{"formula": "amorphous InGaZnO4 cooled from the melt at 270 K/ps", "case": "Zn atom (bonded to 4 O at 1.95 to 2.08 Å), pristine, quenched model 2", "xc": "LAK on r2SCAN geometries", "remark": "such values missed their lab check; a learned potential made the glass", "⁶⁷Zn C_Q [MHz]": 24.3}